According to r2SCAN meta-GGA, a Ga atom (bonded to 4 O; 2.98 Å from the defect) at interstitial H (charge +1; as a hydroxyl; nearest metals Ga at 2.3 Å, Ga at 2.4 Å, In at 2.5 Å, Ga at 3.0 Å and In at 3.0 Å) in non-crystalline In-Ga oxide of metal composition In:Ga = 1:2 (remark: such values missed their lab check; a learned potential made the glass) has a quadrupole coupling C_Q of ⁷¹Ga of -16.6 MHz and a field-gradient asymmetry η of 0.32.

According to LAK on r2SCAN geometries, a Ga atom (neighbours O at 1.82, 1.85 and 1.87 Å; H at 1.54 Å; nearest metal Ga at 3.08 Å; 1.54 Å from the defect) at an O vacancy holding one H (charge +1; as H on metal; the missing O was bonded to 3 Ga; nearest metals Ga at 1.8 Å, Ga at 2.1 Å, Ga at 2.4 Å, Ga at 3.2 Å and Ga at 3.5 Å) in amorphous Ga2O3 (a-Ga2O3) (remark: such values missed their lab check; a learned potential made the glass) has a quadrupole coupling C_Q of ⁷¹Ga of -22.5 MHz and a field-gradient asymmetry η of 0.25.

According to LAK on r2SCAN geometries, a Ga atom (bonded to 4 O at 1.83 to 1.93 Å) in amorphous multicomponent oxide with In, Ga and Zn cations in a mole ratio of 1:4:1 (undefected host, quenched structure no. 4) (remark: such values missed their lab check; a learned potential made the glass) has a quadrupole coupling C_Q of ⁷¹Ga of 17.9 MHz.

At the HSE06 on r2SCAN geometries level, a Ga atom (with a share of the trapped electrons; neighbours O at 1.84, 1.94 and 2.00 Å; nearest metal Ga at 2.46 Å; 1.52 Å from the defect) at an O vacancy (charge 0; the missing O was bonded to 3 Ga; nearest metals Ga at 1.5 Å, Ga at 1.6 Å, Ga at 2.1 Å, Ga at 3.6 Å and Ga at 3.7 Å) in non-crystalline Ga-Zn oxide of metal composition Ga:Zn = 5:1 (remark: such values missed their lab check; a learned potential made the glass) shows a quadrupole coupling C_Q of ⁷¹Ga of -38.4 MHz and a field-gradient asymmetry η of 0.48.

According to r2SCAN meta-GGA, a Ga atom (with a share of the trapped electrons; neighbours O at 1.90, 1.90 and 1.97 Å; nearest metal In at 2.71 Å; 1.44 Å from the defect) at an O vacancy with one H 2.1 Å away (charge -1; as H on metal; the missing O was bonded to 1 In and 2 Ga; the metals nearest to the vacant site are Ga at 1.4 Å, In at 1.7 Å, Ga at 2.5 Å, Ga at 3.4 Å and Ga at 3.4 Å) in non-crystalline In-Ga oxide of metal composition In:Ga = 1:1 (remark: such values missed their lab check; a learned potential made the glass; the structure isn't a minimum in HSE06; metals trap two of the electrons, and in HSE06 such forms are almost never as stable as charge +1) has a quadrupole coupling C_Q of ⁷¹Ga of -19.8 MHz and a field-gradient asymmetry η of 0.59.

According to r2SCAN meta-GGA, a Ga atom (bonded to 5 O; 3.92 Å from the defect) at an O vacancy holding one H (charge +1; as H on metal; the missing O was bonded to 1 In and 2 Ga; nearest metals Ga at 1.9 Å, In at 2.1 Å, Ga at 2.4 Å, Zn at 2.8 Å and In at 3.6 Å) in amorphous multicomponent oxide with In, Ga and Zn cations in a mole ratio of 1:2:1 (remark: such values missed their lab check; a learned potential made the glass) has a quadrupole coupling C_Q of ⁷¹Ga of 19.8 MHz and a field-gradient asymmetry η of 0.18.

At the LAK on r2SCAN geometries level, a Ga atom (bonded to 4 O at 1.80 to 1.88 Å) (the lower in coupling of 2 such) in amorphous Ga-Zn oxide (Ga:Zn = 1:1) (defect-free, quenched sample 6) (remark: such values missed their lab check; a learned potential made the glass) shows a quadrupole coupling C_Q of ⁷¹Ga of -14.6 MHz.

According to LAK on r2SCAN geometries, a Ga atom (bonded to 4 O; to 5 O without the defect; 3.18 Å from the defect) at interstitial H (charge -1; as H on metal; nearest metals Zn at 1.7 Å, Ga at 1.7 Å, Zn at 2.6 Å, Ga at 3.2 Å and In at 3.3 Å) in amorphous multicomponent oxide with In, Ga and Zn cations in a mole ratio of 1:1:2 (remark: such values missed their lab check; a learned potential made the glass; usually not the lowest form at this charge; includes a lasting rearrangement of the glass) has a quadrupole coupling C_Q of ⁷¹Ga of 15.7 MHz.

At the LAK on r2SCAN geometries level, a Ga atom (bonded to 5 O; to 4 O without the defect; 2.35 Å from the defect) at an O vacancy (charge +2; the missing O was bonded to 3 Ga; nearest metals Ga at 1.6 Å, Ga at 2.4 Å, Ga at 3.1 Å, In at 3.3 Å and Ga at 3.6 Å) in non-crystalline In-Ga oxide of metal composition In:Ga = 1:5 (remark: such values missed their lab check; a learned potential made the glass; includes a lasting rearrangement of the glass) shows a quadrupole coupling C_Q of ⁷¹Ga of -20.8 MHz.

According to HSE06 on r2SCAN geometries, a Ga atom (with a share of the trapped electrons; neighbours O at 1.84, 1.89 and 1.91 Å; nearest metal In at 2.70 Å; 1.37 Å from the defect) at an O vacancy with one H 3.8 Å away (charge -1; as H on metal; the missing O was bonded to 3 Ga; the metals nearest to the vacant site are Ga at 1.4 Å, In at 2.1 Å, Zn at 2.4 Å, Ga at 3.3 Å and Ga at 3.4 Å) in amorphous multicomponent oxide with In, Ga and Zn cations in a mole ratio of 1:3:2 (remark: such values missed their lab check; a learned potential made the glass; metals trap two of the electrons, and in HSE06 such forms are almost never as stable as charge +1) has a quadrupole coupling C_Q of ⁷¹Ga of 15.0 MHz and a field-gradient asymmetry η of 0.80.

According to HSE06 on r2SCAN geometries, a Ga atom (bonded to 4 O; 3.67 Å from the defect) at an O vacancy (charge 0; the missing O was bonded to 4 In; nearest metals In at 1.8 Å, In at 2.1 Å, In at 2.3 Å, In at 2.7 Å and Ga at 3.7 Å) in amorphous In-Ga oxide (In:Ga = 2:1) (remark: such values missed their lab check; a learned potential made the glass) has a quadrupole coupling C_Q of ⁷¹Ga of 21.4 MHz.

At the LAK on r2SCAN geometries level, a Ga atom (bonded to 4 O at 1.84 to 1.90 Å) in amorphous multicomponent oxide with In, Ga and Zn cations in a mole ratio of 2:3:1 (undefected host, quenched structure no. 5) (remark: such values missed their lab check; a learned potential made the glass) shows a quadrupole coupling C_Q of ⁷¹Ga of -15.1 MHz.

At the r2SCAN meta-GGA level, a Ga atom (bonded to 4 O; 3.11 Å from the defect) at an O vacancy with one H 2.3 Å away (charge -1; as H on metal; the missing O was bonded to 1 Ga and 3 Zn; the metals nearest to the vacant site are Zn at 1.3 Å, Ga at 1.5 Å, Zn at 2.0 Å, Zn at 2.4 Å and Zn at 3.5 Å) in amorphous Ga-Zn oxide (Ga:Zn = 1:5) (remark: such values missed their lab check; a learned potential made the glass; metals trap two of the electrons, and in HSE06 such forms are almost never as stable as charge +1) shows a quadrupole coupling C_Q of ⁷¹Ga of -17.3 MHz and a field-gradient asymmetry η of 0.53.

At the r2SCAN with semicore states level, a Ga atom (bonded to 4 O at 1.83 to 1.90 Å) (the highest in coupling of 3 such) in non-crystalline Ga-Zn oxide of metal composition Ga:Zn = 2:1 (undefected host, quenched structure no. 6) (remark: such values missed their lab check; a learned potential made the glass) shows a quadrupole coupling C_Q of ⁷¹Ga of 14.7 MHz.

At the HSE06 on r2SCAN geometries level, a Ga atom (bonded to 5 O; 3.94 Å from the defect) at an O vacancy with one H 2.2 Å away (charge -1; as H on metal; the missing O was bonded to 2 In and 1 Ga; the metals nearest to the vacant site are In at 1.4 Å, In at 1.9 Å, Ga at 2.9 Å, Zn at 3.0 Å and Ga at 3.1 Å) in reduced-density amorphous InGaZnO4 (ρ = 5.53 g cm⁻³) (remark: such values missed their lab check; a learned potential made the glass; it may ionize in a larger cell; metals trap two of the electrons, and in HSE06 such forms are almost never as stable as charge +1; the sign means little, as η is near 1) shows a quadrupole coupling C_Q of ⁷¹Ga of -21.8 MHz.

At the HSE06 on r2SCAN geometries level, a Ga atom (with a share of the trapped electrons; neighbours O at 1.87, 1.89 and 1.99 Å; nearest metal Zn at 2.40 Å; 1.77 Å from the defect) at an O vacancy with one H 3.8 Å away (charge -1; as H on metal; the missing O was bonded to 2 Ga and 1 Zn; the metals nearest to the vacant site are Zn at 1.7 Å, Ga at 1.8 Å, Zn at 2.1 Å, Zn at 2.4 Å and Zn at 2.8 Å) in non-crystalline Ga-Zn oxide of metal composition Ga:Zn = 1:2 (remark: such values missed their lab check; a learned potential made the glass; metals trap two of the electrons, and in HSE06 such forms are almost never as stable as charge +1) shows a quadrupole coupling C_Q of ⁷¹Ga of -29.0 MHz and a field-gradient asymmetry η of 0.65.